Tm2Ag4Zn3 (C2/m)
functional: a learned potential, at 300 K with vibrations, on a structure that the potential relaxed and DFT didn't
volume at 300 K from a machine-learned potential including vibrational effects: 18.31 Å3/atom

Rb6O2Te (P-31m)
functional: r2SCAN+rVV10
formation energy from the elements: -1.12 eV per atom

LaI3 (P63/m)
functional: r2SCAN+rVV10
ρ_calc: 5.48 g cm⁻³
energy relative to competing phases: 16 meV per atom
cohesion energy: 3.90 eV per atom
experiment: LaI3 (Cmcm): cohesive energy 3.67 eV per atom (heats of formation); LaI3 (orthorhombic, Cmcm): density 5.6 g/cm³ (298 K)

orthorhombic PdBr2F (Immm)
functional: r2SCAN, for the best-conducting or the mean polarisation
E_pl of the lowest plasmon mode (best-conducting or average polarization): 3.35 eV

orthorhombic NaN3 (Immm)
functional: hybrid DFT (HSE06)
ion-clamped dielectric constant: 2.22
lowest zone-centre optical mode frequency: 52 cm^-1
highest optical phonon frequency for q → 0 including the nonanalytic term: 2292 cm^-1
experiment: NaN3 (R-3m): electronic permittivity 2.2

orthorhombic BeKB2N3 (Cmcm), temperature: 300, bands: hse06, carriers: holes, doping: 19
functional: strained cells' stresses (r2SCAN)
longitudinal elastic modulus (AMSET input): 162 GPa

monoclinic CoPS (P2/m)
functional: DFT (r2SCAN)
remark: the magnetic order is undecided
maximum local moment m_max: 0.18 μ_B
saturation magnetisation μ_0M_s: 0.02 T
modulus of the electron spin polarization P(E_F): 30 %
energy by which FM order is favored over the best competing order: 1 meV per magnetic atom

hexagonal Li5Si (P6/mmm)
functional: DFT-PBEsol
electrical resistivity of a square nanowire 8 nm wide at 300 K: 40.5 μΩ·cm
ρ_ph(300 K) × density: 34.5 μΩ cm g/cm³